Calculated properties

crystal & space group & system & functional & remark & result \\
\hline
otherwise H-terminated Si(111) & - & band of the Si-Si stretch of SiH3 bonded to Si (mixed with the Si-Si stretch of SiH2 bonded to two Si; motion of the slab's own bonds; one mode per cell) at the reacting site after the step Si2H6(g) → Si2H5* + H* (at two neighbouring top atoms (bare Si and bare Si)), 1.2 nm² cell & DFT-PBEsol & not checked against measurements; the product may have lower forms; less sure, as it couples to atoms that were held; rough, from few k-points & in-plane infrared intensity Ix + Iy per cell 0.3 km/mol \\
monoclinic ZrO2(-111) hydroxylated to 4.5 bridged OH groups/nm² & - & F atom (bonded to Xe, and to Zr of the surface) of intact adsorbed XeF2, coverage 0.75 per nm² & r2SCAN ΔSCF on r2SCAN+rVV10 geometries & not checked against measurements; at best metastable, as a reacted form is lower & F 1s binding-energy shift excluding final-state relaxation, relative to F bound to Xe in gaseous XeF2 0.50 eV \\
baddeleyite-type HfO2 & - & Zr on the Hf site paired with a native O interstitial (Zr_{Hf}–O_{i}), charge +1, spin 1/2, about C1 symmetry, nucleus: O with 1 O at 1.37 Å, 1 Zr at 2.18 Å and 2 Hf at 2.58 to 2.78 Å, part of the defect and with the most spin & DFT-HSE06 & this charge is never the stable one & principal component of A(¹⁷O) with the smallest absolute value 58.2 MHz; ¹⁷O HFC principal value Aii (second largest in magnitude) 60.0 MHz; ¹⁷O A-tensor eigenvalue of largest magnitude -250 MHz; core spin-polarisation contribution to A_iso(¹⁷O) 89.0 MHz \\
clean W(110) + 7.1 O/nm² & - & recoil ejection of W from the surface, kick along the outward normal to the W atom, which has 10 W-W and 2 W-O bonds to the surface and lies 1.15 Å below the highest atom, 0.85 nm² cell at 0 K & DFT-r2SCAN & this method missed its lab check on differences between elements' cohesive energies; the free atom's calculated spin isn't the real one's & energy required to fully detach neutral W without re-optimisation of any atomic positions 11.37 eV \\
Al diffusion along the Σ3 (111)[1-10] symmetric tilt grain boundary in fcc Ir & - & - & DFT-r2SCAN & this method missed its lab check & segregation energy from the Ir lattice interior, most stable bulk site as reference (negative = stable segregation) -0.14 eV \\
hydroxylated wurtzite ZnO(0001), with 5.6 bridging OH per nm² & - & ordered monolayer of the aminosilane C22H49NSi (O-H* + R-SiMe2(NMe2) → O-SiMe2R* + HNMe2, R = octadecyl) & rev-vdW-DF2 & this kind of calculation missed its lab check; the polar slab has an unscreened field & coverage Γ with the lowest energy per adsorbed molecule (2.22 or 2.77) 2.77 molecules/nm² \\
fluorinated (0001)-oriented alpha-phase Al2O3, fluorine areal density 15.3×10¹⁴ cm⁻² & - & ligand transfer F* + TiCl4 → Cl* + TiFCl3, which hands Cl to a top Al atom (originally bonded to 3 O and 3 F; already with 1 Cl in place of as many F), 1.37 nm² cell & r2SCAN+rVV10 & not checked against measurements & adsorption energy of the reactant in the initial state, negative when bound -0.36 eV; ΔEr between separated reactants and separated products, surface in its lowest-lying structure found 1.13 eV \\
alpha-quartz SiO2 & P3_221 & Ga on the Si site paired with Ge on the Si site (GaSi–GeSi), charge 0, spin 1/2, about C1 symmetry, nucleus: Si with 4 O at 1.60 to 1.62 Å, 3.97 Å from the atom with the most spin & PBEsol on HSE06 geometries & HSE06, which gave the structure, may spread the hole too far & net spin within the atom's Voronoi cell -0.001 electrons \\
Cr_ad on free-standing ML phosphorene & - & - & dielectric-dependent range-separated hybrid r2SCAN & - & highest stable charge state 1 e; lowest thermodynamically stable charge state -1 e \\
amorphous In2O3 (a-In2O3) & - & O atom (bonded to 4 In; 2.93 Å from the defect) at an O vacancy with one H 2.6 Å away (charge -1; as H on metal; the missing O was bonded to 4 In; the metals nearest to the vacant site are In at 1.8 Å, In at 2.1 Å, In at 2.3 Å, In at 3.0 Å and In at 3.9 Å) & DFT-r2SCAN & not checked against measurements; a learned potential made the glass; it may ionize in a larger cell; metals trap two of the electrons, and in HSE06 such forms are almost never as stable as charge +1; without the cell's charged background, about 0.2 eV higher per unit of positive charge; with the core hole its sign may differ & O 1s XPS binding energy shift (initial-state approximation) referenced to the mean of all O sites in the defect-free film 0.26 eV; initial-state O 1s core-level binding energy shift relative to the same atom in the defect-free structure -0.03 eV \\
a-InGaZnO4 cooled at a rate of 270 × 10¹² K/s & - & O atom (bonded to 2 Ga and 1 Zn; 3.03 Å from the defect) at interstitial H (charge -1; as a hydroxyl; nearest metals Zn at 2.3 Å, Zn at 2.4 Å, In at 3.0 Å, Ga at 3.0 Å and In at 3.0 Å) & DFT-r2SCAN & not checked against measurements; a learned potential made the glass; metals trap two of the electrons, and in HSE06 such forms are almost never as stable as charge +1; without the cell's charged background, about 0.2 eV higher per unit of positive charge; with the core hole its sign may differ & O 1s XPS binding energy shift (initial-state approximation) referenced to the mean of all O sites in the defect-free film 0.15 eV; initial-state O 1s core-level binding energy shift relative to the same atom in the defect-free structure 0.13 eV \\
hydrogen interstitial defect in a-Sn-Zn-O, Sn/Zn = 1/1 & - & 155-atom sample no. 6, Fermi level at the conduction band minimum, against ½H2 & DFT-r2SCAN & a learned potential made the glass; not checked against measurements; the trap may ionise in a larger cell; includes a lasting rearrangement of the glass & E_form at the most stable site (OH beside 2 trapped e⁻, q = -1) 0.84 eV \\
reaction Ti(CH3)2Cp2* → Ti(CH3)Cp2* + CH3* on Si-terminated C54-TiSi2(111) precovered with 5.5 I per nm² & - & 1.82 nm² cell & harmonic transition-state theory on rev-vdW-DF2 & this method missed its lab check on clean surfaces' barriers; the surface itself rearranges; no saddle, and the path may rise further; may be too fast, as any rise to the separated fragments isn't counted & log10(kf/s⁻¹) at 200 °C 9.9; log10(kf/s⁻¹) at 300 °C 10.2; log10(kf/s⁻¹) at 400 °C 10.4 \\
Ru(0001) (clean) & - & band of the skeletal bend at N bonded to two C and two Ru (mixed with the antisymmetric Ru-N stretch of N bonded to two C and two Ru; skeletal bend at Ru bonded to N and 9 Ru; the lower in wavenumber of 2 such; one mode per cell) at the reacting site after the step SiMe3* → SiMe2* + Me* (earlier: SiMe3(NMe2) dissociates at its bond to NMe2), 1.0 nm² cell & r2SCAN+rVV10 & such values missed their lab check in r2SCAN+rVV10; the product may have lower forms & harmonic vibrational wavenumber ν̃ 413 cm⁻¹; ν̃_harm with H replaced by ²H 370 cm⁻¹ \\
Cl diffusion along the Σ11 (113)[1-10] symmetric tilt grain boundary in fcc Ag & - & - & RPBE & the same calculation in r2SCAN missed its lab check & activation enthalpy of diffusion in the [1-10] direction, including any defect formation enthalpy 0.70 eV; activation enthalpy of diffusion in the [33-2] direction, including any defect formation enthalpy 0.94 eV; change in diffusion activation energy from bulk to boundary (direction of lowest activation energy) -0.21 eV; segregation-corrected activation energy difference, Qgb + E_seg − Q_bulk (easiest direction) -0.40 eV \\
SiH3N(CH3)2(a) → SiH2N(CH3)2(a) + H(a) on Si-terminated Mo3Si(110) predosed to a coverage of 14.8 F atoms/nm² & - & 1.35 nm² cell & optB88-vdW//rev-vdW-DF2 & the same calculation in rev-vdW-DF2 missed its lab check on clean surfaces' barriers; the surface itself rearranges; counts from the reactant's rearranged layer; the top may be too high, as its layer is in a higher form than the reactant's; may include a further rebuilding of the surface; the saddle is mainly another motion than the bond's breaking; it binds differently on the clean surface & ΔETS relative to the clean surface (gas-phase reference for both) 2.20 eV \\